First-principles data

a shorted capacitor of polar (Pca21) Hf0.5Zr0.5O2 (001) between W(110) electrodes, 8 cation planes thick, ordered alloy, bcc W strained to fit the film, abrupt single-domain model, polarization counted from cubic fluorite, with 1/2 O removed and 1/2 F added for each outermost cation at its top interface, polarized toward the top interface
functional: RPBE on r²SCAN+rVV10 geometries
remark: not checked against measurements
E_⊥ in the film (normal to the film plane, negative if opposing P): 1.9 MV/cm

short-circuited Co(0001)/ZrO2(111)/Co(0001) capacitor with a polar Pca2_1 film, monodomain layer 6 cation planes thick, abrupt junctions, hcp Co strained to be commensurate with it, P taken as the difference from cubic fluorite
functional: LDA on r²SCAN+rVV10 geometries
remark: not checked against measurements; an electrode reconstructed
E_⊥ in the film (normal to the film plane, negative if opposing P): 0.1 MV/cm

a shorted capacitor of tetragonal (P4mm) KNbO3 (001) between Ru-ended RuAl(001) electrodes, 16 cation planes thick, ending in NbO2 below and KO above, CsCl-type RuAl strained to fit the film, abrupt single-domain model, polarized away from the top interface
functional: LDA on r²SCAN+rVV10 geometries
remark: not checked against measurements; the electrode is strained by up to 5.8%; sensitive to the k-mesh; carriers spilled into the film in r2SCAN+rVV10, so barriers and fields reflect a pinned band edge, not the interface
E_⊥ in the film (normal to the film plane, negative if opposing P): -1.5 MV/cm

shorted capacitor of wurtzite Al0.67Sc0.33N (0001) on Pt(111) and under W-ended WN(0001), 8 cation planes thick, ordered alloy with zigzag chains of the rarer cation, fcc Pt and NiAs-type WN strained to fit the film, abrupt single-domain model, polarized toward the top interface
functional: TASK on r²SCAN+rVV10 geometries
remark: not checked against measurements
E_⊥ in the film (normal to the film plane, negative if opposing P): -2.3 MV/cm

(0001)-oriented wurtzite Al0.67Sc0.33N between shorted (001)-oriented gold electrodes, sharp-interface monodomain model, 8 cation planes, ordered supercell with zigzag minority-cation chains, Au (fcc, Fm-3m) strained to the film's in-plane cell
functional: RPBE on r²SCAN+rVV10 geometries
remark: not checked against measurements
E_⊥ in the film (normal to the film plane, negative if opposing P): -3.4 MV/cm

short-circuited Ru(0001)/Hf0.5Zr0.5O2(111)/Ru(0001) capacitor with a polar Pca2_1 film, 6 cation planes thick, ordered alloy, hcp Ru strained to fit the film, abrupt single-domain model, polarization counted from cubic fluorite, with Mo in place of all the outermost cations and 1 O added for each outermost cation at its top interface, polarized toward the top interface
functional: RPBE on r²SCAN+rVV10 geometries
remark: not checked against measurements; rough, as the potential in the film isn't linear; the film became distorted at an interface
E_⊥ in the film (normal to the film plane, negative if opposing P): 2.1 MV/cm

shorted MIM structure with cobalt-terminated CoAl(001) plates and a (001)-oriented P4mm PbTiO3 insulator, 16 cation planes thick, TiO2 bottom and PbO top terminations, CoAl electrodes in the CsCl structure coherently strained to the film, atomically sharp monodomain model, downward polarization (away from the top interface)
functional: r²SCAN+rVV10
remark: not checked against measurements; sensitive to spin; carriers spilled into the film in r2SCAN+rVV10, so barriers and fields reflect a pinned band edge, not the interface
E_⊥ in the film (normal to the film plane, negative if opposing P): -3.1 MV/cm

short-circuited Mo(110)/Hf0.5Zr0.5O2(001)/Mo(110) capacitor with a polar Pca2_1 film, 8 cation planes thick, ordered alloy, bcc Mo strained to fit the film, abrupt single-domain model, polarization counted from cubic fluorite, with 1/2 O removed and 1/2 F added for each outermost cation at its top interface, polarized toward the top interface
functional: RPBE on r²SCAN+rVV10 geometries
remark: not checked against measurements
E_⊥ in the film (normal to the film plane, negative if opposing P): 0.3 MV/cm

(0001)-oriented wurtzite Al0.75Y0.25N between shorted (110)-oriented molybdenum electrodes, 8 cation layers, ordered zigzag-chain alloy, bcc Mo electrodes lattice-matched to the film, monodomain
functional: r²SCAN+rVV10
remark: not checked against measurements; the electrode is strained by up to 5.1%; an interface reacted
E_⊥ in the film (normal to the film plane, negative if opposing P): 4.1 MV/cm

a shorted capacitor of polar (Pca21) ZrO2 (001) between C-ended TaC(111) electrodes, 8 cation planes thick, rock-salt TaC strained to fit the film, abrupt single-domain model, polarization counted from cubic fluorite
functional: PBEsol on r²SCAN+rVV10 geometries
remark: not checked against measurements; an electrode reconstructed
E_⊥ in the film (normal to the film plane, negative if opposing P): 2.0 MV/cm

ferroelectric orthorhombic (Pca2_1) HfO2(111) sandwiched between short-circuited Pd(111) electrodes, single-domain film of 6 cation layers, sharp interfaces, fcc Pd electrodes strained to the film lattice, P relative to cubic fluorite
functional: PBEsol on r²SCAN+rVV10 geometries
remark: not checked against measurements
E_⊥ in the film (normal to the film plane, negative if opposing P): -1.1 MV/cm

ferroelectric Pca2_1 Hf0.5Zr0.5O2(001) film sandwiched between Ti-terminated TiN(111) electrodes under short-circuit conditions, 8 cation planes thick, ordered alloy, rock-salt TiN strained to fit the film, abrupt single-domain model, polarization counted from cubic fluorite, with 1 O removed for each outermost cation at its top interface, polarized toward the top interface
functional: r²SCAN+rVV10
remark: not checked against measurements; a band edge is near the Fermi level in r2SCAN+rVV10, so carriers may spill into the film
E_⊥ in the film (normal to the film plane, negative if opposing P): -4.2 MV/cm